Computed values

MoFeNi6 in P4/mmm by r2SCAN => energy of formation 0.0 eV per atom
GdRhCl6 in C2 by r²SCAN+rVV10 => energy of formation -1.8 eV per atom
C10H13ClN2O4S in C2/m by r²SCAN+rVV10 => energy of formation -0.3 eV per atom
Li3Pd2Sn in Fddd by r2SCAN => energy of formation -0.5 eV per atom
quadruple perovskite BiCu3Mn4O12 by r²SCAN+U => energy of formation -1.5 eV per atom
Sr8Au3In4N5 in Immm by r2SCAN => energy of formation -0.6 eV per atom
C12H32S2Si4 in P-1 by r²SCAN+rVV10 => energy of formation -0.2 eV per atom
Hf2TiNi3PdAs4 in Pm by r2SCAN => energy of formation -0.8 eV per atom
C18H48Ge4Si in R3 by r²SCAN+rVV10 => energy of formation -0.2 eV per atom
Zr3Ni4Ge4 in Immm by r2SCAN => energy of formation -0.8 eV per atom
BaSrAg4 in Immm by r2SCAN => energy of formation -0.3 eV per atom
Sc2Ti3Zn2 in R3m by r2SCAN => energy of formation -0.2 eV per atom
AlPO4 in P-1 by r2SCAN => energy of formation -2.8 eV per atom [measured: AlPO4 (phase not stated): formation enthalpy = -1733 kJ/mol (298 K)]
La7Pd2Ag2 in Imm2 by r2SCAN => energy of formation -0.4 eV per atom
Sc2Ni2Zn in Immm by r2SCAN => energy of formation -0.5 eV per atom
CsYSnTe3 in P21/m by r²SCAN+rVV10 => energy of formation -1.2 eV per atom
Ba3Mg7Au4 in C2/m by r2SCAN => energy of formation -0.5 eV per atom
Sr2MgAg4Zn3 in P-4m2 by r2SCAN => energy of formation -0.2 eV per atom
Na6CaBr8 in Fm-3m by r²SCAN+rVV10 => energy of formation -1.9 eV per atom
NbRuTe4 in Pmn21 by r²SCAN+rVV10 => energy of formation -0.4 eV per atom
HPO3 in P21/c by r²SCAN+rVV10 => energy of formation -1.8 eV per atom [measured: HPO3 (phase not stated): formation enthalpy = -948.5 kJ/mol (single crystal, 298.15 K, relative to white phosphorus)]
BaCaAu5Si2 in P4/mmm by r2SCAN => energy of formation -0.5 eV per atom
Na2GaCrO4 in P2/m by r²SCAN+U => energy of formation -2.2 eV per atom
Sr(AsF6)2 in Pm-3m by r2SCAN => energy of formation -2.6 eV per atom
Tl3Pr2PmS6 in C2/m by r²SCAN+rVV10 => energy of formation -1.7 eV per atom
ScFeZn4 in F-43m by r2SCAN => energy of formation -0.2 eV per atom
LaPtZn in P-62m by r2SCAN => energy of formation -1.0 eV per atom
NiCo3Te8 in C2/m by r²SCAN+rVV10 => energy of formation -0.2 eV per atom
CdBi2 in Pnnm by r²SCAN+rVV10 => energy of formation 0.1 eV per atom
C14H18Cl2HgN2 in P-4b2 by r²SCAN+rVV10 => energy of formation -0.2 eV per atom
DyTm5N6 in C2/m by r2SCAN => energy of formation -2.1 eV per atom
PtSe in R-3m by r²SCAN+rVV10 => energy of formation -0.3 eV per atom